Task: estimate the r²SCAN with HSE06 band edges result for the interface between Os and InAlP$_{2}$(001) (remark: this method failed a lab check: a barrier's change between two contacts on one III–V crystal; this method failed a lab check: a barrier's change between two nitrides or other such compounds on Si or Ge).
Answer: n-SBH 1.07 eV and p-SBH 1.16 eV

Q: What does r²SCAN+rVV10 with HSE06 band edges give for the Ta$_{4}$AlC$_{3}$(0001)/BiGaO$_{3}$(001) interface (remark: this method failed a lab check: a barrier's change between two metals on one substrate)?
A: The n-SBH is 0.830 eV and the p-SBH is 2.11 eV.

Task: estimate the r²SCAN+rVV10 with HSE06 band edges result for the Nb$_{4}$O$_{5}$(100)/ZnSe(110) interface (remark: this method failed a lab check: a barrier's change between two metals on one substrate).
Answer: n-SBH 0.580 eV and p-SBH 1.76 eV

Task: estimate the r²SCAN with HSE06 band edges result for TaB2 on Si(001) (remark: this method failed a lab check: a barrier's change between two nitrides or other such compounds on Si or Ge).
Answer: n-SBH 0.445 eV and p-SBH 0.674 eV